Calculated properties

Q: What does HSE06 on r²SCAN geometries give for an O atom (bonded to 4 In; 2.70 Å from the defect) at interstitial H (charge -1; as H on metal; nearest metals In at 1.8 Å, In at 2.1 Å, Zn at 2.3 Å, In at 3.2 Å and In at 3.3 Å) in amorphous indium gallium zinc oxide with an atomic ratio of In:Ga:Zn = 5:1:3 (remark: such values missed their lab check; a learned potential made the glass; usually not the lowest form at this charge; includes a lasting rearrangement of the glass)?
A: The electric quadrupole coupling constant C_Q of the O-17 nucleus is 3.30 MHz.

Task: estimate the r²SCAN+rVV10 result for one Y atom on free-standing monolayer h-BN with a six-atom hole (one ring) whose 6 rim atoms each carry one H (at the transition state for passing through).
Answer: r_min(Y–B) 2.63 Å and deformation energy, E_def, of the 2D sheet 1.95 eV

Task: estimate the rev-vdW-DF2 on r²SCAN+rVV10 geometries result for the reaction Si-C + NH3 → Si-NH2 + H-C of one molecule with one Si-C bond in amorphous silicon oxycarbide with 9% C and no H (modelled as Si42C10O64) (mean over 3 typical bonds) (remark: the same calculation in r2SCAN+rVV10 missed its lab check on reaction energies; the glass is a bond-switching model).
Answer: product-state energy with the free molecule plus empty glass as the zero of energy (negative = more stable) 1.05 eV

Task: estimate the r²SCAN+rVV10 result for a 3-atom Co cluster on TiN(111) capped by 1 ML NH occupying the N sites of the following layer (lowest heaped or upright form) (remark: an idealized termination).
Answer: d_min(Co-Co) in the cluster 2.39 Å, minimum distance to surface N atoms 1.95 Å, cluster charge by Bader (QTAIM) partitioning 0.99 e, m_s of the cluster (Hirshfeld, net) 6.0 Bohr magnetons and E_adh (vs. isolated cluster at its as-adsorbed geometry, positive if bound) 4.63 eV

Task: estimate the DD-PBE0 on HSE06 geometries result for an In-site vacancy in c-In2O3 (charge 0, spin 1/2, on the In site with 6 O at a mean 2.19 Å, about C2 symmetry, nucleus: In with 6 O at 2.07 to 2.28 Å, 4.43 Å from the atom with the most spin, mean of 2 alike) (remark: the isotropic part lacks core polarization).
Answer: ¹¹⁵In isotropic hyperfine constant -2.08 MHz and axial component of the ¹¹⁵In hyperfine tensor, (A∥ − a_iso)/2 0.15 MHz

Q: What does rev-vdW-DF2//r²SCAN+rVV10 give for MoO2Cl2 adsorbed on a full inhibitor layer of 1,2,4-triazole (bound by triazole + OH* → C2H2N3* + H2O; 3.4 per nm²) on a-SiO2 with a surface OH coverage of 4.1 per nm² (1.45 nm² cell) (remark: not checked against measurements; one patch of a glass that a learned potential made; the slab has a lower form)?
A: The adsorption energy for molecular (undissociated) adsorption, negative if favourable is -0.96 eV.

Task: estimate the HSE result for a pair made of a N-site vacancy and a B-site vacancy in c-BN (in its lowest form at each charge) (remark: not checked against measurements).
Answer: ΔV_rel (q = -2, E_F = E_V) -0.2 Å^3, relaxation volume ΔV_rel of the -2 charge state, Fermi energy at the conduction band edge -1.3 Å^3, change in formation energy per unit tensile biaxial strain in the (001) plane for charge state -2 with the Fermi level at the valence band maximum 9 meV/%, dE_f/dε for uniaxial stress ∥ [110] (ε > 0 in tension, q = -2, E_F = E_VBM, min. over orientations) 0 meV/% and max. dE_f/dε over orientations (uniaxial stress ∥ [110], tensile ε > 0, q = -2, E_F = E_VBM) 9 meV/%

Task: estimate the r²SCAN result for the 12 O atoms (those within 4 Å of the defect) at an O vacancy (charge +2; the missing O was bonded to 1 Ga and 3 Zn; nearest metals Ga at 2.1 Å, Zn at 2.4 Å, Zn at 2.4 Å, Zn at 2.6 Å and Zn at 2.9 Å) in amorphous indium gallium zinc oxide with an atomic ratio of In:Ga:Zn = 1:3:6 (remark: not checked against measurements; a learned potential made the glass; includes a lasting rearrangement of the glass; without the cell's charged background, about 0.2 eV higher per unit of positive charge).
Answer: mean initial-state chemical shift in O 1s binding energy with respect to the same sites in the defect-free host 0.29 eV

Task: estimate the RPBE//rev-vdW-DF2 result for the reaction Mo(C6H6)2* → Mo(C6H6)* + C6H6* on Mo(110) precovered with 4.6 H per nm² (1.75 nm² cell) (remark: a lower path, on which other bonds change too, may exist; the path may rise further; any barrier to entering the layer is left out; only an estimate, as no saddle converged).
Answer: E_TS relative to the gas-phase reactant 0.81 eV

Q: What does LAK on r²SCAN geometries give for an In atom (bonded to 5 O; 3.73 Å from the defect) at an O vacancy (charge +2; the missing O was bonded to 3 In and 1 Ga; nearest metals In at 2.2 Å, In at 2.3 Å, Ga at 2.3 Å, In at 2.7 Å and In at 3.4 Å) in amorphous InGaZnO4 generated with a cooling rate of 270 K/ps (remark: such values missed their lab check, which had only other elements; a learned potential made the glass; the structure isn't a minimum in HSE06)?
A: The ¹¹⁵In quadrupole coupling C_Q (eQV_zz/h) is -208 MHz.

Q: What does ωB97M-V/SMD//B3LYP-D4 with no outer waters and a literature proton hydration energy give for the acid–base equilibrium [Co(OH)(H2O)5]²⁺ ⇌ H⁺ + [Co(OH)2(H2O)4]⁺ in aqueous medium (remark: this method missed its lab check; the method's mean absolute error on like measurements is 4.1 log units)?
A: The pKa (25 °C) is -0.9 and the ΔG°_rxn(25 °C) is -5.3 kJ/mol.

Q: What does B2GP-PLYP-D3(BJ)//ωB97X-D3(BJ) give for the gas-phase dissociative electron attachment e⁻ + Si(NMe2)(OMe) → Si(OMe)⁻ + NMe2 (remark: not checked against measurements)?
A: The thermodynamic threshold energy at 0 K is 3.57 eV.

Q: What does r²SCAN give for W at an interstitial site in Ta3N5 (space group Cmcm) (remark: the spin is unsure; a lower state may be missing)?
A: The unpaired electron number in the q = +6 state is 0.0, the unpaired electron number in the q = +3 state is 1, the unpaired electron number in the q = +2 state is 0.0 and the local magnetic moment on the W atom in charge state +3, within its PAW sphere is 0.56 Bohr magnetons.

Task: estimate the r²SCAN+rVV10 result for wurtzite Ga0.75Sc0.25N with oxygen substituted on 6.25% of anion sites and a compensating cation-vacancy concentration of 2.08% of cation sites (stress-free, one quasi-random Ga35Sc12N45O3 cell, single domain) (remark: not checked against measurements).
Answer: piezoelectric constant e33 1.53 C/m2, piezoelectric constant e31 -0.59 C/m2, piezoelectric constant e15 -0.29 C/m2 and thin-film piezoelectric stress constant e31,f (clamped) -1.30 C/m2

Task: estimate the transition-state theory with Eckart tunneling on ωB97M-V//ωB97X-D3(BJ) result for the gas-phase reaction Mo(CO)5 + Si(NH2)4 → MoH(NHSi(NH2)3)(CO)5 (second reactant: a molecular model of an amino group; surface modeled: silicon nitride) (remark: not checked against measurements; the pair has a much lower bound form, so the molecule may stay on the site instead).
Answer: log₁₀ of the rate coefficient in cm³ molecule⁻¹ s⁻¹ at 100 °C in the high-pressure limit -27.2, log₁₀ of the rate coefficient in cm³ molecule⁻¹ s⁻¹ at 200 °C in the high-pressure limit -24.6, log₁₀ of the rate coefficient in cm³ molecule⁻¹ s⁻¹ at 300 °C in the high-pressure limit -22.8 and log₁₀ of the rate coefficient in cm³ molecule⁻¹ s⁻¹ at 400 °C in the high-pressure limit -21.6

Task: estimate the rev-vdW-DF2 result for W(110): cyclo[CH2CH2CH2CHCH]* → cyclo[CH2CH2CHCHCH]* + H*.
Answer: carbon-hydrogen distance in the activated complex (bond being broken) 1.53 Å, absolute value of the transition-state imaginary frequency, frozen slab 941 1/cm, Q_ads^TS (Bader, net) -0.94 e and zero-point energy correction to the forward activation energy -0.16 eV